Computed values

Formula; Space group; Case; Functional; Remark; Result
Nb3Mn8Si; P3m1; neutral Nb vacancy (next to 12 Mn, 3 Nb and 1 Si), 36-atom cell, from the pure elements; optPBE-vdW; doubtful: it includes the strain energy of another functional's geometry; formation energy 4.11 eV
VFe4Au; F-43m; Nb_V, 1 in 4; EV93; doubtful; "DOS within ~0.4 eV of EF 0.691 states/eV per atom; spin polarization around the Fermi energy -16.27 %; net spin magnetisation per cell 25.53 μB; max. atomic spin moment ms 2.016 μB"
ScPdAg; Cmcm; (010) surface, 13.7 Å film; HSE06; doubtful: it includes the strain energy of another functional's geometry; γ_surf 1.75 J/m²
D022 VPt3; I4/mmm; Fe_Pt (site 2 of 2), 1 in 24; PBEsol; doubtful: the cells may be in different spin or electronic states, so their differences needn't come from the stated change; energy of substitution 0.31 eV
Ag5Se; P-62m; (10-10) slab, 13.1 Å film; HISS; doubtful: it includes the strain energy of another functional's geometry; γ_surf 0.50 J/m²
Pd2NiZn; Fm-3m; Ag substituting for Pd, 1 in 16; r2SCAN; -; average distance from the dopant site to its 8 nearest neighbors 2.620 Å
Cu3Au-type Pt3Pb; -; -; BEEF-vdW; -; "Poisson's ratio (Hill) 0.369; isotropic aggregate VP 3.366 km s⁻¹; polycrystalline shear wave velocity 1.531 km s⁻¹; Debye characteristic temperature from elastic data 195.9 K"
Hf2MoO6; P-1; substitutional vanadium on the molybdenum site, 1 in 4; PBEsol; -; "a 3.272 Å; unit cell dimension b 4.055 Å; c-axis length 7.823 Å; average distance from the dopant site to its 6 nearest neighbors 1.994 Å; per-atom volume change ΔV/V0 -0.876 %"
L12 CrPt3; -; (311) slab, 5.8 Å film; r2SCAN; doubtful: it includes the strain energy of another functional's geometry; γ_surf 2.14 J/m²
CaLaCuSSe2; Cmcm; Bi_Ca, 1 in 6; vdW-DF2; -; "calculated max. energy gap near EF 0.796 eV; calculated electronic gap between occupied and empty levels 0.000 eV"
TiPt5P; P4/mmm; -; r2SCAN; -; DOS within ~0.4 eV of EF 0.585 states/eV per atom
BaCaIr2O8; C2; -; HSE06; -; magnetic moment per atom 0.17 μ_B/atom